Computed values

crystal & symmetry & system & lab value & theory & remark & result \\
\hline
monoclinic Ba$_{2}$Y$_{2}$Ag$_{2}$SeS$_{5}$ & #8 & keeping the Ba$_{2}$La$_{2}$Ag$_{2}$SeS$_{5}$ lattice & - & DFT-PBEsol & doubtful & orientationally averaged electronic relative permittivity ε$_{r}$,∞ 6.985; polarization-averaged long-wavelength refractive index 2.643 \\
orthorhombic Ga$_{5}$P$_{3}$Se$_{3}$ & #25 & - & - & DFT-PBEsol & doubtful & orientationally averaged electronic relative permittivity ε$_{r}$,∞ 9.604; directionally averaged lattice thermal conductivity κ$_{L}$ at room temperature 9.067 W/(m·K); κ$_{l}$,avg (300 K, no isotope scattering) 9.495 W/(m·K); polarization-averaged long-wavelength refractive index 3.099 \\
monoclinic ScGa$_{5}$N$_{6}$ & #8 & - & - & DFT-PBEsol & - & orientationally averaged electronic relative permittivity ε$_{r}$,∞ 6.252; polarization-averaged long-wavelength refractive index 2.500 \\
monoclinic Mg$_{3}$HgO$_{4}$ & #12 & - & - & DFT-PBEsol & doubtful & orientationally averaged electronic relative permittivity ε$_{r}$,∞ 4.667; polarization-averaged long-wavelength refractive index 2.160 \\
half-Heusler NbIrGe & - & - & - & AK13 & doubtful & orientationally averaged electronic relative permittivity ε$_{r}$,∞ 20.57; polarization-averaged long-wavelength refractive index 4.536 \\
LiIrTe2 & R-3m & - & - & r²SCAN+D3(BJ) & doubtful & orientationally averaged electronic relative permittivity ε$_{r}$,∞ 14.81; polarization-averaged long-wavelength refractive index 3.849 \\
Mg2Sc2N2SO & I4/mmm & - & - & r²SCAN+D3(BJ)-ATM & doubtful & orientationally averaged electronic relative permittivity ε$_{r}$,∞ 6.976; polarization-averaged long-wavelength refractive index 2.641 \\
LiTaSe3 & R3c & - & - & EV93 & doubtful: the cells may differ in a second way, such as a distortion that only some of them made, so their differences needn't come from the stated change & orientationally averaged electronic relative permittivity ε$_{r}$,∞ 14.87 \\
SrCaSn2S4 & P2/m & - & - & DFT-r2SCAN & - & orientationally averaged electronic relative permittivity ε$_{r}$,∞ 7.436; polarization-averaged long-wavelength refractive index 2.727 \\
rhombohedral AlRhF$_{6}$ & #148 & - & - & DFT-PBEsol & - & orientationally averaged electronic relative permittivity ε$_{r}$,∞ 2.956; polarization-averaged long-wavelength refractive index 1.719; extraordinary minus ordinary refractive index 0.065 \\
cubic double perovskite Ba$_{2}$ScTaO$_{6}$ & - & - & - & r²SCAN+D3(BJ)-ATM & - & orientationally averaged electronic relative permittivity ε$_{r}$,∞ 4.555; polarization-averaged long-wavelength refractive index 2.134; extraordinary minus ordinary refractive index 0.000 \\
Ga6PAs5 & P3m1 & - & - & DFT-PBEsol & doubtful: two programs disagree under PBEsol & orientationally averaged electronic relative permittivity ε$_{r}$,∞ 12.62; polarization-averaged long-wavelength refractive index 3.553 \\
SnGeSiO6 & P312 & -1.5% biaxial strain in the (0001) plane & - & N12 & - & orientationally averaged electronic relative permittivity ε$_{r}$,∞ 3.900; polarization-averaged long-wavelength refractive index 1.975; extraordinary minus ordinary refractive index -0.013 \\
CdMgSSe & Pm & - & - & r²SCAN+D3(BJ) & - & orientationally averaged electronic relative permittivity ε$_{r}$,∞ 4.836; polarization-averaged long-wavelength refractive index 2.199 \\
trigonal ZnCd$_{2}$Te$_{3}$ & #156 & - & - & DFT-r2SCAN & doubtful & orientationally averaged electronic relative permittivity ε$_{r}$,∞ 7.697; polarization-averaged long-wavelength refractive index 2.774 \\
trigonal Fr$_{2}$MgZnI$_{6}$ & #164 & - & - & DFT-PBEsol & - & orientationally averaged electronic relative permittivity ε$_{r}$,∞ 4.205; polarization-averaged long-wavelength refractive index 2.050; extraordinary minus ordinary refractive index 0.025 \\
CsMgAs & P4/nmm & - & - & DFT-PBEsol & doubtful & orientationally averaged electronic relative permittivity ε$_{r}$,∞ 7.420; polarization-averaged long-wavelength refractive index 2.724 \\
KHS & R3m & - & - & DFT-PBEsol & - & orientationally averaged electronic relative permittivity ε$_{r}$,∞ 2.987; polarization-averaged long-wavelength refractive index 1.728; extraordinary minus ordinary refractive index -0.063 \\
tetragonal Cs$_{2}$CaBr$_{2}$I$_{2}$ & #139 & - & - & DFT-r2SCAN & - & orientationally averaged electronic relative permittivity ε$_{r}$,∞ 2.878; polarization-averaged long-wavelength refractive index 1.696; extraordinary minus ordinary refractive index 0.015 \\
tetragonal K$_{4}$Na$_{3}$AgO$_{4}$ & #121 & - & - & DFT-PBEsol & - & orientationally averaged electronic relative permittivity ε$_{r}$,∞ 3.750; polarization-averaged long-wavelength refractive index 1.936; extraordinary minus ordinary refractive index 0.010 \\
cubic Fr$_{2}$KLaI$_{6}$ & #225 & - & - & r²SCAN+D3(BJ) & - & orientationally averaged electronic relative permittivity ε$_{r}$,∞ 3.090; polarization-averaged long-wavelength refractive index 1.758; extraordinary minus ordinary refractive index 0.000 \\
Cs3LiBr4 & Pm-3m & - & - & DFT-PBEsol & - & orientationally averaged electronic relative permittivity ε$_{r}$,∞ 2.726; polarization-averaged long-wavelength refractive index 1.651; extraordinary minus ordinary refractive index 0.000 \\
tetragonal LuPO$_{4}$ & #125 & - & LuPO4 (I41/amd): refractive index 1.855 (at 589 nm, along c) & DFT-PBEsol & - & orientationally averaged electronic relative permittivity ε$_{r}$,∞ 3.781; polarization-averaged long-wavelength refractive index 1.944; extraordinary minus ordinary refractive index -0.016 \\
tetragonal BaMgAg$_{2}$Te$_{2}$F$_{2}$ & #99 & - & - & DFT-r2SCAN & doubtful & orientationally averaged electronic relative permittivity ε$_{r}$,∞ 7.107; polarization-averaged long-wavelength refractive index 2.666 \\
triclinic BaSrB$_{2}$Se$_{5}$ & #1 & - & - & r²SCAN+D4 & - & orientationally averaged electronic relative permittivity ε$_{r}$,∞ 4.378; polarization-averaged long-wavelength refractive index 2.092 \\
titanite-type CaAlTaO$_{5}$ & - & - & - & r²SCAN+D3(BJ) & - & orientationally averaged electronic relative permittivity ε$_{r}$,∞ 3.664; polarization-averaged long-wavelength refractive index 1.914 \\
monoclinic Ac$_{4}$N$_{2}$O$_{2}$BrCl & #8 & - & - & r²SCAN+D3(BJ)-ATM & - & orientationally averaged electronic relative permittivity ε$_{r}$,∞ 4.577; polarization-averaged long-wavelength refractive index 2.139 \\
orthorhombic Au$_{2}$SiSe$_{3}$ & #36 & - & - & DFT-PBEsol & doubtful & orientationally averaged electronic relative permittivity ε$_{r}$,∞ 8.263; polarization-averaged long-wavelength refractive index 2.875 \\
monoclinic Cu$_{2}$SnO$_{2}$ & #15 & - & - & DFT-PBEsol & doubtful & orientationally averaged electronic relative permittivity ε$_{r}$,∞ 11.36; directionally averaged lattice thermal conductivity κ$_{L}$ at room temperature 2.245 W/(m·K); κ$_{l}$,avg (300 K, no isotope scattering) 2.261 W/(m·K); polarization-averaged long-wavelength refractive index 3.370 \\
orthorhombic SrAgAsO$_{4}$ & #63 & - & - & SOGGA11 & - & orientationally averaged electronic relative permittivity ε$_{r}$,∞ 3.300; polarization-averaged long-wavelength refractive index 1.817 \\
rhombohedral InGaY$_{2}$N$_{4}$ & #160 & +1.2% [11$\bar{2}$0] uniaxial strain & - & r²SCAN+D3(BJ) & doubtful & orientationally averaged electronic relative permittivity ε$_{r}$,∞ 6.876; polarization-averaged long-wavelength refractive index 2.622 \\
rhombohedral ScInN$_{2}$ & #160 & - & - & DFT-PBEsol & doubtful & orientationally averaged electronic relative permittivity ε$_{r}$,∞ 7.397; polarization-averaged long-wavelength refractive index 2.720 \\